r²SCAN+rVV10 gives the (0001) surface plane of Ca2 La1 N2 [No. 166] a work function of 3.5 eV.

r²SCAN gives O3 Ra1 Ta1 [No. 221] a polarization-dependent reflectance difference (633 nm) of 0 points.

r²SCAN gives Ba1 Cu1 [No. 194] a ρ_calc of 4.65 g/cm3, a cohesive energy Ec of 3.01 eV/atom and a density of states at the Fermi level of 0.53 per eV per atom.

r²SCAN gives N1 Sc1 Zr1 [No. 187] a formation energy from the elements of -1.4 eV/atom.

HSE06 gives La2 O10 S1 Se2 [No. 15] a calculated bandgap energy of 5.6 eV.

r²SCAN predicts that the (102) surface of InGaAsP [I212121] has a γ_surf of 0.7 J/m².

anisotropic Eliashberg theory in r²SCAN gives Al1 Mg1 [No. 51] (spin-orbit: if heavy) a Tc (anisotropic Eliashberg, r2SCAN, any SOC correction included) of 0.5 K.

r²SCAN+U gives KNaNi2O4 [P21/c] an atomic volume of 11 Å³/atom.